Computed values

diffusion of the Ni self-interstitial along the (111) twin boundary in MnP-type NiSi by RPBE (remark: not checked against measurements) -> energy of the defect at the boundary minus that of the same defect in bulk NiSi -1.07 eV
diffusion of the Si vacancy along the coincidence interface of Pnma NiSi(010) with Ta-terminated WC-type TaN(0001), coincidence-site match of 5:19 surface cells, θ = 7.4°, TaN strain 3.5%, -3% by DFT-r2SCAN (remark: this method missed its lab check; an idealized interface) -> energy of the defect at the boundary minus that of the same defect in bulk NiSi -0.95 eV
diffusion of the Si self-interstitial along the coincidence interface of Pnma NiSi(010) with two sheets of graphene, coincidence lattice of 4:21 surface meshes, azimuthal rotation 12.6°, graphene strained by 2.4% and 1% by rev-vdW-DF2 (remark: the same calculation in r2SCAN missed its lab check; an idealized interface; the defect's lowest form includes an antisite, and might come apart) -> energy of the defect at the boundary minus that of the same defect in bulk NiSi -2.73 eV